First-principles data

Sc(C₂H₄)Br₂ adsorbed on Al₃Sc(111) exposing both Al and Sc atoms by rev-vdW-DF2 -> q_ads (Bader) -1.12 e, work-function difference between the surface with and without the adsorbate, one adsorbate per 1.16 nm² -0.04 eV, maximum harmonic vibrational wavenumber of the adsorbate 2948 1/cm
O2 adsorbed on Si0.5Ge0.5(100), with OH on each dimer's Si and H on its Ge, on alternate sides of the row, coverage 0.82 per nm², intact by r2SCAN+rVV10 (remark: the gap nearly closes, so it's sensitive to the cell and method; one random arrangement of the alloy; at best metastable, as a reacted form is lower in r2SCAN+rVV10; a bond of the surface opens) -> adsorbate net charge from Bader analysis -1.73 e, vacuum level shift ΔE_vac due to adsorption 0.30 eV, unsigned net spin moment of the adsorbate by Hirshfeld population analysis 0.00 μ_B
pyrrole adsorbed on amorphous Al2O3 with 7.2 OH per nm², molecularly adsorbed at 0.90 per nm² by r2SCAN+rVV10 (remark: one small patch, and a learned potential made the glass; the surface is metastable, as it has a lower form; a bond of the surface opens) -> adsorbate net charge from Bader analysis 0.01 e, vacuum level shift ΔE_vac due to adsorption 0.08 eV
pyridine adsorbed on hydroxylated monoclinic HfO2(-111), with 2.3 terminal OH and 2.3 bridging OH per nm², molecularly adsorbed at 0.76 per nm² by r2SCAN+rVV10 -> adsorbate net charge from Bader analysis 0.08 e, vacuum level shift ΔE_vac due to adsorption -0.96 eV
HF adsorbed on bare α-quartz SiO2(0001), closed by siloxane bridges, coverage 0.70 per nm², intact by r2SCAN+rVV10 -> adsorbate net charge from Bader analysis -0.02 e, vacuum level shift ΔE_vac due to adsorption 0.43 eV
SiF₄ on a fluorinated rutile TiO₂(110) slab with 5.2 terminal and 5.2 bridging F per square nanometre, molecularly adsorbed at 0.87 per nm² by r2SCAN+rVV10 (remark: the surface is metastable, as it has a lower form) -> adsorbate net charge from Bader analysis 0.00 e, vacuum level shift ΔE_vac due to adsorption 0.03 eV
CC(O)O adsorbed on Mo(110) by rev-vdW-DF2 -> q_ads (Bader) -1.89 e, work-function difference between the surface with and without the adsorbate, one adsorbate per 1.12 nm² 0.14 eV, maximum harmonic vibrational wavenumber of the adsorbate 1183 1/cm
NH(ad) on Ru(0001) precovered with the same species at an areal density of 5.9 nm⁻², slab cell with a surface area of 1.02 nm² by rev-vdW-DF2 -> q_ads (Bader) -0.65 e, ΔWF on adsorption -0.17 eV, maximum harmonic vibrational wavenumber of the adsorbate 3375 1/cm
Al(dmap)(CH3) adsorbed on Cu(111), dmap: 1-dimethylamino-2-propoxide by rev-vdW-DF2 -> q_ads (Bader) 0.49 e, work-function difference between the surface with and without the adsorbate, one adsorbate per 0.9 nm² -1.72 eV, maximum harmonic vibrational wavenumber of the adsorbate 3060 1/cm
RuCpEt(CO)2 adsorbed on bare Cu2O(111), molecularly adsorbed at 0.81 per nm² by r2SCAN+rVV10 (remark: the surface is metastable, as it has a lower form) -> adsorbate net charge from Bader analysis 0.04 e, vacuum level shift ΔE_vac due to adsorption -1.35 eV
Ta(NMe2)5 adsorbed on TiN(111), with a full layer of O in the places of the next N, coverage 0.68 per nm², intact by r2SCAN+rVV10 (remark: partly dissociated, with a bond stretched by over 18%; an idealized termination; a bond of the surface opens) -> adsorbate net charge from Bader analysis 0.33 e, adsorbate-induced work-function shift, Δφ -2.60 eV
pyridine adsorbed on hydroxylated rutile SnO2(110), with 4.7 terminal OH and 4.7 bridging OH per nm², molecularly adsorbed at 0.78 per nm² by r2SCAN+rVV10 -> adsorbate net charge from Bader analysis 0.07 e, vacuum level shift ΔE_vac due to adsorption -0.37 eV
MgCp2 adsorbed on bare RuAl(110), coverage 1.00 per nm², intact by r2SCAN+rVV10 (remark: partly dissociated, with a bond stretched by over 18%; at best metastable, as a reacted form is lower in r2SCAN+rVV10) -> adsorbate net charge from Bader analysis 0.23 e, adsorbate-induced work-function shift, Δφ -1.03 eV
CF₃C(O)CC(CF₃)O* on Rh(211) by rev-vdW-DF2 -> q_ads (Bader) -1.32 e, work-function difference between the surface with and without the adsorbate, one adsorbate per 1.78 nm² 0.37 eV, maximum harmonic vibrational wavenumber of the adsorbate 1317 1/cm
CH₃N(C)CH₂CH₂N(CH)CH₃ adsorbed on NiAl(110) exposing both Al and Ni atoms by rev-vdW-DF2 -> q_ads (Bader) -1.76 e, work-function difference between the surface with and without the adsorbate, one adsorbate per 0.94 nm² -1.53 eV, maximum harmonic vibrational wavenumber of the adsorbate 3043 1/cm
NH(ad) on Ir(111) precovered with the same species at an areal density of 7.8 nm⁻², slab cell with a surface area of 1.03 nm² by rev-vdW-DF2 -> q_ads (Bader) -0.58 e, ΔWF on adsorption -0.24 eV, maximum harmonic vibrational wavenumber of the adsorbate 3294 1/cm
O2 adsorbed on θ-TaN(0001), with a full layer of NH in the places of the next N, coverage 1.12 per nm², intact by r2SCAN+rVV10 (remark: the program warned about an electronic state; an idealized termination) -> adsorbate net charge from Bader analysis -0.28 e, adsorbate-induced work-function shift, Δφ 0.94 eV, unsigned net spin moment of the adsorbate by Hirshfeld population analysis 1.68 μ_B
Al(N(CH3)2)3I adsorbed on Al-terminated θ-CuAl2(001) by rev-vdW-DF2 -> q_ads (Bader) -1.15 e, work-function difference between the surface with and without the adsorbate, one adsorbate per 1.83 nm² -0.24 eV, maximum harmonic vibrational wavenumber of the adsorbate 3047 1/cm
SiBr* on Si-terminated C54-TiSi₂(111) precovered with 17.6 Si*/nm², slab cell with a surface area of 1.36 nm² by rev-vdW-DF2 (remark: the surface itself rearranges; the layer rearranges into a lower form than its reference; the layer has a lower arrangement that the search missed; the search may have missed a lower arrangement of the layer) -> q_ads (Bader) -0.14 e, ΔWF on adsorption 0.25 eV, maximum harmonic vibrational wavenumber of the adsorbate 397 1/cm
SiCl on Si-terminated TaSi₂(101̄2) by rev-vdW-DF2 -> q_ads (Bader) -0.33 e, work-function difference between the surface with and without the adsorbate, one adsorbate per 1.53 nm² 0.10 eV, maximum harmonic vibrational wavenumber of the adsorbate 521 1/cm
CH₂N(C)CH₂/δ-Ni₂Si(100) (Ni-terminated, axes b < a < c) by rev-vdW-DF2 -> q_ads (Bader) -1.72 e, work-function difference between the surface with and without the adsorbate, one adsorbate per 1.05 nm² -0.53 eV, maximum harmonic vibrational wavenumber of the adsorbate 3007 1/cm
AlMe3 adsorbed on Si(100)-(2×1), with one OH and one H on each dimer, and every OH on the same side of the row, coverage 0.85 per nm², intact by r2SCAN+rVV10 (remark: at best metastable, as a reacted form is lower in r2SCAN+rVV10) -> adsorbate net charge from Bader analysis 0.02 e, vacuum level shift ΔE_vac due to adsorption 0.61 eV